{"formula": "Y₃Ni₄Ga₂", "sg": "C2/m", "xc": "r2SCAN", "mean Bader charge (Y) [e]": 1.58, "mean Bader charge (Ni) [e]": -0.97, "mean Bader charge (Ga) [e]": -0.42}
{"formula": "La₂RhAgBi₄", "sg": "P4̄m2", "xc": "r2SCAN+rVV10", "nearest neighbours (Ag–Bi) [Å]": 2.81, "nearest neighbours (Rh–Bi) [Å]": 2.81, "nearest neighbours (Bi–Bi) [Å]": 3.30, "nearest neighbours (La–Rh) [Å]": 3.35}